DFT results

We ran ωB97M-V/SMD//B3LYP-D4 on Si-H cleavage by NH$_2$O⁻(aq) in Si(SiH$_3$)$_3$-H (cluster model for Si) (3 further explicit waters, etchant at 1 mol/L, associative path) (remark: this method missed its lab check) and found that its Gibbs energy barrier at 25 °C (largest rise from the reactants or any minimum reached first) is 76.2 kJ/mol, its log10 of the Eyring rate per bond in s⁻¹ (25 °C, 1 mol/L of etchant) is -0.6 and its log10 of the second-order Eyring rate constant per bond in L mol⁻¹ s⁻¹ (25 °C, dilute limit) is -0.6.
When HF$_2$⁻ attack on cluster-modeled low-k organosilicate (Si(CH$_3$)$_3$-OSiH$_3$) in water with Si-O bond rupture (3 further explicit waters, etchant at 1 mol/L, an alternative to the lowest path found, direct path with no adduct) is calculated with DLPNO-CCSD(T)/CBS//B3LYP-D4 plus ωB97M-V/SMD solvation (remark: this method missed its lab check), the Gibbs energy barrier at 25 °C (largest rise from the reactants or any minimum reached first) is 92.1 kJ/mol.
When the aqueous cleavage of the Si-O bond of Si(OH)2-O in the ring Si(OH)2O(SiH2O)3 (a cluster model of SiO2) by water (3 further explicit waters, in pure water, associative path) is calculated with ωB97M-V/C-PCM//B3LYP-D4 (remark: this method missed its lab check), the Gibbs energy barrier at 25 °C (largest rise from the reactants or any minimum reached first) is 95.9 kJ/mol and the log10 of the Eyring rate per bond in s⁻¹ (25 °C, in pure water) is -4.0.
We ran ωB97M-V/SMD//B3LYP-D4 on Ti–O scission in TiO$_2$ by NH$_2$OH(aq) (attacking atom: O, cluster model: Ti(OH)$_3$-OTi(OH)$_3$) (3 further explicit waters, etchant at 1 mol/L, an alternative to the lowest path found, a path on which the metal first binds the new group) (remark: this method missed its lab check; the metal has fewer neighbors than in many solids, so may react far more easily than its film; the metal may hold too few waters; ωB97M-V's barriers on metals are below measured ones; forms with a further bridge, which can be much lower, were left out) and found that its Gibbs energy barrier at 25 °C (largest rise from the reactants or any minimum reached first) is 43.2 kJ/mol.
When the reaction in water of the OH⁻ anion with the silicon nitride model compound Si(OH)$_3$-NHSiH$_3$ to break the Si–N bond (3 further explicit waters, etchant at 1 mol/L, an alternative to the lowest path found, associative path) is calculated with LC-ωPBE-D3(BJ)/SMD//B3LYP-D4 (remark: this method missed its lab check; ωB97M-V's Si-N barriers are far below those from measured etch rates), the Gibbs energy barrier at 25 °C (largest rise from the reactants or any minimum reached first) is 58.9 kJ/mol.
We ran r2SCAN-D4/SMD//B3LYP-D4 on the aqueous cleavage of the Si-N bond of Si(OSi(OH)3)(OH)2-NHSiH3 (a cluster model of nitride with silica on it) by water (3 further explicit waters, in pure water, an alternative to the lowest path found, associative path) (remark: this method missed its lab check; ωB97M-V's Si-N barriers are far below those from measured etch rates) and found that its Gibbs energy barrier at 25 °C (largest rise from the reactants or any minimum reached first) is 76.8 kJ/mol.
When the aqueous cleavage of the Si-C bond of Si(CH2SiH3)2F-CH2SiH3 (a cluster model of SiC or SiCO) by HF2⁻ (3 further explicit waters, etchant at 1 mol/L, an alternative to the lowest path found, associative path) is calculated with r2SCAN-D4/SMD//B3LYP-D4 (remark: this method missed its lab check), the Gibbs energy barrier at 25 °C (largest rise from the reactants or any minimum reached first) is 144.3 kJ/mol.
We ran r2SCAN-D4/SMD//B3LYP-D4 on Si–O bond cleavage in Si(OSiH$_3$)(OH)$_2$-OSiH$_3$ (a cluster model of SiO$_2$) by F⁻ in aqueous solution (3 further explicit waters, etchant at 1 mol/L, associative path) (remark: this method missed its lab check) and found that its Gibbs energy barrier at 25 °C (largest rise from the reactants or any minimum reached first) is 54.9 kJ/mol and its log10 of the Eyring rate per bond in s⁻¹ (25 °C, 1 mol/L of etchant) is 3.2.
We ran LC-ωPBE-D3(BJ)/SMD//B3LYP-D4 on the silicon nitride wet-etch step in which aqueous H$_3$O⁺ breaks the Si-N bond of the model cluster Si(NH$_2$)$_3$-NHSiF$_3$ by acid hydrolysis (3 further explicit waters, etchant at 1 mol/L, associative path) (remark: this method missed its lab check; probably overstates the barrier, as another protonated group would leave first; ωB97M-V's Si-N barriers are far below those from measured etch rates) and found that its Gibbs energy barrier at 25 °C (largest rise from the reactants or any minimum reached first) is 115.7 kJ/mol and its log10 of the Eyring rate per bond in s⁻¹ (25 °C, 1 mol/L of etchant) is -7.5.
We ran ωB97M-V/SMD//B3LYP-D4 on the aqueous cleavage of the Hf-N bond of Hf(OH)3-NH2 (a cluster model of the oxidised surface of a nitride of Hf) by HF (3 further explicit waters, etchant at 1 mol/L, a path on which the metal first binds the new group) (remark: this method missed its lab check; the metal has fewer neighbors than in many solids, so may react far more easily than its film; the metal may hold too few waters; ωB97M-V's barriers on metals are below measured ones) and found that its Gibbs energy barrier at 25 °C (largest rise from the reactants or any minimum reached first) is 58.7 kJ/mol and its log10 of the Eyring rate per bond in s⁻¹ (25 °C, 1 mol/L of etchant) is 2.5.
We ran LC-ωPBE-D3(BJ)/SMD//B3LYP-D4 on the aqueous cleavage of the Si-N bond of Si(SiH3)(NH2)2-NHSiH3 (a cluster model of silicon-rich nitride) by H3PO4 (3 further explicit waters, etchant at 1 mol/L, associative path) (remark: this method missed its lab check; probably overstates the barrier, as another protonated group would leave first; ωB97M-V's Si-N barriers are far below those from measured etch rates) and found that its Gibbs energy barrier at 25 °C (largest rise from the reactants or any minimum reached first) is 61.4 kJ/mol and its log10 of the Eyring rate per bond in s⁻¹ (25 °C, 1 mol/L of etchant) is 2.0.
We ran r2SCAN-D4/SMD//B3LYP-D4 on H$_3$O⁺-promoted acid hydrolysis of the B–O bond of the B(OH)$_2$–OSi(OH)$_3$ cluster in water (model of borosilicate glass) (3 further explicit waters, etchant at 1 mol/L, associative path) (remark: this method missed its lab check; probably too high, as the hydronium must stay beside the bond) and found that its Gibbs energy barrier at 25 °C (largest rise from the reactants or any minimum reached first) is 69.9 kJ/mol and its log10 of the Eyring rate per bond in s⁻¹ (25 °C, 1 mol/L of etchant) is 0.5.
We ran r2SCAN-D4/SMD//B3LYP-D4 on the aqueous oxidation of the Ge-Si bond of GeH(SiH3)F-SiH3 (a cluster model of SiGe) by HO2⁻ (3 further explicit waters, etchant at 1 mol/L, multistep oxidation) (remark: this method missed its lab check; ωB97M-V's barriers for Ge and SiGe are far above those from measured etch rates) and found that its Gibbs energy barrier at 25 °C (largest rise from the reactants or any minimum reached first, even off the path) is 39.0 kJ/mol and its log10 of the Eyring rate per bond in s⁻¹ (25 °C, 1 mol/L of etchant) is 6.0.
When the aqueous cleavage of the Si-O bond of SiF3-OSi(CH3)3 (a cluster model of a silylated oxide or low-k film) by F⁻ (3 further explicit waters, etchant at 1 mol/L, associative path) is calculated with LC-ωPBE-D3(BJ)/SMD//B3LYP-D4 (remark: this method missed its lab check), the Gibbs energy barrier at 25 °C (largest rise from the reactants or any minimum reached first) is 43.8 kJ/mol and the log10 of the Eyring rate per bond in s⁻¹ (25 °C, 1 mol/L of etchant) is 5.1.
When Si-Si bond cleavage in Si(SiH$_3$)F$_2$-SiH$_3$ (a cluster model of silicon) by HCl in aqueous solution (3 further explicit waters, etchant at 1 mol/L, its parts already together, an alternative to the lowest path found, associative path) is calculated with DLPNO-CCSD(T)/CBS//B3LYP-D4 plus ωB97M-V/SMD solvation (remark: this method missed its lab check; rough, as a constrained structure stands in for a saddle), the Gibbs energy barrier at 25 °C (largest rise from the reactants or any minimum reached first) is 130.0 kJ/mol.
We ran ωB97M-V/C-PCM//B3LYP-D4 on the aqueous-phase scission of the Si-O linkage by H$_3$PO$_4$ in the Si(CH$_3$)$_2$(OH)-OSi(OH)$_3$ cluster representing a low-κ SiCOH dielectric (3 further explicit waters, etchant at 1 mol/L, direct path with no adduct) (remark: this method missed its lab check) and found that its Gibbs energy barrier at 25 °C (largest rise from the reactants or any minimum reached first) is 95.6 kJ/mol and its log10 of the Eyring rate per bond in s⁻¹ (25 °C, 1 mol/L of etchant) is -3.9.